Calculated properties

AuZn3Ga [P21] by r²SCAN => nearest neighbours (Zn–Ga) 2.58 Å, nearest neighbours (Au–Ga) 2.61 Å, nearest neighbours (Zn–Zn) 2.61 Å
Ti2I2BrCl [Pmn21] by r2SCAN+U+rVV10 => electrons per atom (filled shells, Ti 3d) 2.7, band centre from the valence band top (filled shells, Ti 3d) -1.11 eV, electrons per atom (filled shells, I 5p) 5.4, band centre from the valence band top (filled shells, I 5p) -2.92 eV, electrons per atom (filled shells, Br 4p) 5.5, band centre from the valence band top (filled shells, Br 4p) -3.79 eV
La4Ce3YN8 [R-3m] by r²SCAN => resistivity times mean free path along worst axis 32.3 ×10⁻¹⁶ Ω m², spin polarisation of current -44 %
USeCl [P-1] by r2SCAN+rVV10 => electron mass (at 22° from a) 0.91 m_e, electron mass (at 14° from [01−1]) 1.8 m_e, electron mass (at 4° from [1−1−1]) 2.5 m_e